{"formula": "clean Si(111)-2×2 with adatoms", "case": "band of the Si-Si stretch of SiH2 bonded to two Si (mixed with the Si-Si stretch of SiH3 bonded to Si; motion of the slab's own bonds; one mode per cell) at the reacting site after the step Si2H6(g) → Si2H5* + H* (at an adatom and the nearest rest atom (bare Si and bare Si)), 1.5 nm² surface cell", "xc": "r2SCAN+rVV10", "remark": "the product may have lower forms", "harm. freq. [cm-1]": 468}
{"formula": "Q³ α-cristobalite SiO2(101) surface (4.9 SiOH nm⁻²)", "case": "band of the antisymmetric Si-O stretch of O bonded to C and Si (mixed with the skeletal bend at Si bonded to C and three O; one mode per cell) at the reacting site after the step O-H* + Si(nPr)(OMe)3 → O-Si(nPr)(OMe)2* + MeOH, 1.6 nm² surface cell", "xc": "r2SCAN+rVV10", "remark": "such values missed their lab check in r2SCAN+rVV10; the product may have lower forms", "harm. freq. [cm-1]": 799}
{"formula": "β-Si3N4(0001) with NH2 and NH coverages of 6.0 and 6.0 nm⁻²", "case": "band of the antisymmetric N-H stretch of weakly hydrogen-bonded NH2 bonded to Si (3 modes per cell) at the reacting site after the step N-H* + SiMe3(NMe2) → N-SiMe2(NMe2)* + CH4, 1.5 nm² surface cell", "xc": "r2SCAN+rVV10", "remark": "such values missed their lab check in r2SCAN+rVV10; the product may have lower forms", "intensity-weighted band centre (harmonic) [cm-1]": 3604, "harmonic wavenumber after deuteration (H → D) [cm-1]": 2656}